crystal & case & theory & remark & q_stable at E_F = E_VBM of orthorhombic Hf0.5Zr0.5O2 [e] & favored charge state at E_F = E_C of orthorhombic Hf0.5Zr0.5O2 [e] \\
\hline
O interstitial near the o-Hf0.5Zr0.5O2(100)/a-Al2O3 interface & 4.7 Å into the orthorhombic Hf0.5Zr0.5O2 from interface 2, bonded to 1 Hf + 2 Zr at charge 0, bonded to 2 Hf + 2 Zr at charge -2 & HSE06 & one site in one model; shallow levels aren't counted; the defect moves or rebonds away from this site; its depth differs with its charge & 0.00 & -2 \\